r2SCAN run on interstitial C at the metastable form of the coincidence interface of RuAl(110) with O-terminated α-quartz SiO2(0001), one solute atom per 1.26 nm², matched at 10:6 surface cells, rotated by 0°, SiO2 strained by 1.1% and -1% (remark: not checked against measurements; an idealized interface, with no sites tried inside the SiO2; the partner has distorted; the clean interface may be only metastable; the host has moments that may be an artifact; the interface was relaxed in a higher electronic state) finished: segregation energy at the most stable site, relative to an interstitial site in bulk RuAl (negative = favourable) = -1.14 eV
DD-r2SCAN run on zinc-blende SiGe (F-43m), Hg on Si's site, an ordered alloy, net spin 3 μB at charge +1 and 2 μB at charge 0 (remark: the spin is unsure) finished: ε(+/0) − Ev = 0.06 eV, Ec − ε(+/0) = 1.03 eV
r2SCAN+rVV10 run on Y adatom on free-standing monolayer 2H-MoTe2 (remark: such values missed their lab check) finished: ε(2+/+) − Ev = -0.02 eV, Ec − ε(2+/+) = 1.19 eV, charge-state transition energy E(+2/+1) on the absolute vacuum scale = -5.09 eV, ε(+/0) − Ev = 0.71 eV, Ec − ε(+/0) = 0.46 eV, charge-state transition energy E(+1/0) on the absolute vacuum scale = -4.36 eV
LAK run on Ta5Ni4P4 (I4/m, No. 87), after r2SCAN structural relaxation finished: a-axis ρ₀λ figure of merit in the constant-mean-free-path approximation = 25.3 ×10⁻¹⁶ Ω m², c-axis ρ₀λ figure of merit in the constant-mean-free-path approximation = 21.4 ×10⁻¹⁶ Ω m², constant-mean-free-path ρλ (harmonic mean over the three principal axes) = 23.8 ×10⁻¹⁶ Ω m²
CCSD(T)//ωB97X-D3(BJ) run on gaseous BI2, name: boron diiodide finished: adiabatic ionization potential = 6.79 eV
LDA run on La-doped wurtzite Ga0.75Sc0.25N with La on 8.33% of cation sites, zero pressure, single Ga32Sc12La4N48 SQS realization, lowest switching path found with all atoms free to move independently, 48 f.u. (remark: not checked against measurements) finished: switching barrier Eb = 74.0 meV per formula unit
DD-r2SCAN run on cubic gallium arsenide, hafnium replacing gallium, overall spin moment 0 μB when the defect charge is +1, 1 μB when it is 0 finished: ε(+/0) − Ev = 1.28 eV, Ec − ε(+/0) = 0.07 eV
rev-vdW-DF2 run on solid Ni(C6H14NO)2 (C6H14NO has SMILES CN(C)C(C)(C)C[O-]), molecular crystal, space group Pbca, 4 formula units per primitive cell finished: average nickel–oxygen bond length = 1.856 angstrom, average nickel–nitrogen bond length = 1.949 angstrom, closest intermolecular O···H contact = 2.32 angstrom, shortest intermolecular d(H···H) = 2.06 angstrom, closest intermolecular C···H contact = 2.63 angstrom, closest intermolecular Ni···C contact = 4.27 angstrom
scalar-relativistic CCSD(T) run on an isolated pair of neutral Cs and Pt atoms, lowest electronic state found, classical scattering by the repulsive part of the potential, by centre-of-mass energy (remark: not checked against measurements; less sure, as one determinant describes the pair poorly) finished: σMT(E = 1000 eV) = 2.29 Å², σMT(E = 3000 eV) = 1.28 Å²
transition-state theory on optB88-vdW//r2SCAN+rVV10 run on Si(100)-(2×1):H with one H per dimer atom, tetrakis(dimethylamido)molybdenum adsorbed, A = 1.18 nm², P = 10 Pa (remark: not checked against measurements; an electron probably moves on adsorption) finished: base-10 logarithm of the equilibrium fractional coverage of the intact adsorbate at 250 °C, without reactions = -6.3
r2SCAN with HSE06 band edges run on PZT 50/50 (R3m, No. 160), interstitial carbon atom (remark: a lower state may be missing; the host's gap is unsure) finished: ε(4+/2-) − Ev = 2.53 eV, Ec − ε(4+/2-) = 1.35 eV
DD-r2SCAN run on 4H-silicon carbide, rhodium replacing silicon, minimum-energy configuration at every charge state (remark: not checked against measurements) finished: defect relaxation volume for q = 0 = 5.2 Å^3, slope of the defect formation energy versus biaxial strain in the (001) plane (tensile positive) for charge state 0 = -73 meV/%, dE_f/dε (uniaxial stress ∥ [100], tensile ε > 0, q = 0) = -29 meV/%
HSE06 on r2SCAN geometries run on a-InGaZnO (In:Ga:Zn = 1:4:1), O atom (neighbours Ga at 1.78 Å (which has 3 O), Ga at 1.90 Å (5 O), In at 2.20 Å (5 O); 2.95 Å from the defect) at an O vacancy (charge +1; the missing O was bonded to 1 In and 2 Ga; nearest metals Ga at 1.5 Å, Ga at 1.8 Å, In at 2.2 Å, Ga at 3.4 Å and In at 3.4 Å) (remark: not checked against measurements; a learned potential made the glass; this form is never the stable one in HSE06) finished: ¹⁷O a_iso = -33.2 MHz, ¹⁷O hyperfine coupling Axx (smallest-magnitude principal value) = -18.4 MHz, ¹⁷O hyperfine coupling Ayy (intermediate-magnitude principal value) = -18.9 MHz, ¹⁷O hyperfine tensor eigenvalue of greatest magnitude = -62.1 MHz
PBEsol on HSE06 geometries run on α-alumina, oxygen monovacancy, charge -1, spin 1/2, about C1 symmetry, nucleus: O with 3 Al at 1.78 to 1.87 Å, 4.47 Å from the atom with the most spin (remark: this charge is never the stable one) finished: a_iso(¹⁷O) = -92.8 MHz, ¹⁷O anisotropic HFCC A_aniso (A∥ = A_iso + 2A_aniso) = -7.00 MHz, ¹⁷O nuclear quadrupole coupling e²Qq/h = 2.32 MHz, spin density integrated over the atom's Voronoi cell = 0.056 electrons
optB88-vdW//rev-vdW-DF2 run on the reaction CH2CHCH* + O* → CH2CHC* + OH* on Rh(111) (remark: not checked against measurements) finished: ΔE of reaction with adsorbates at infinite separation = 0.11 eV
r2SCAN-D4//ωB97X-D3(BJ) run on gaseous MoSCl, name: chlorosulfidomolybdenum (remark: not checked against measurements) finished: vertical ionisation energy (VIE) = 8.60 eV, adiabatic ionization potential = 8.25 eV, E(neutral) − E(anion) with both at the neutral equilibrium geometry = 1.71 eV, adiabatic electron affinity (EA_a) = 1.96 eV, anion vertical detachment energy = 2.09 eV